Computed values

formula; case; theory; ⟨d(Sb–host)⟩ for the bonds of Sb in the top atomic layer [Å]; mean length of the Sb atom's bonds to the host (in the second atomic layer (a fourfold site next to two anions)) [Å]; mean length of the Sb atom's bonds to the host (in the second atomic layer (a threefold site next to one anion)) [Å]; mean Sb-host bond length in the third subsurface layer [Å]; mean Sb-host bond distance (Sb in the 6th atomic layer) [Å]; mean length of the Sb atom's bonds to the host (in the eighth atomic layer) [Å]
clean GaAs(001)-c(4×4)β, strained by +3.0% in its plane; neutral Sb atom on As's site, A = 1.35 nm² per surface cell; r2SCAN+rVV10; 2.71; 2.69; 2.68; 2.66; 2.61; 2.62